Computed values

The (110) surface of TiIrCoSi [F-43m] (4.2 Å film) was studied in LDA (remark: not the ground state), where its net spin moment equals 0.00 μB/atom.

The (001) surface plane of RuTl2Cl2Br4 [No. 12] (5.8 Å thick film) was studied in PBEsol, where its net spin moment equals 0.22 μB/atom.

Within HSE06, the (010) surface of CoPdNi3 [Cm] (3.8 Å film) (remark: doubtful: the cells may be in different spin or electronic states, so their differences needn't come from the stated change) is found to have a net spin moment of 0.98 μB/atom.

Within HSEsol, Mn2CrSrF8 [No. 65] (remark: not the ground state) is found to have a net spin moment of 1.17 μB/atom.

Within r²SCAN+rVV10, the (110) surface plane of NiY2F8 [No. 12] (11.0 Å thick film) is found to have a net spin moment of 0.18 μB/atom.

Pt2CoNiGa2 [P-1] was studied in PBEsol, where its net spin moment equals 0.24 μB/atom.

Within HSEsol, SrRuAlO6 [P312] is found to have a net spin moment of 0.11 μB/atom.

The (11-20) surface plane of NiCo3Ru2 [No. 156] (6.5 Å thick film) was studied in PBEsol, where its net spin moment equals 1.00 μB/atom.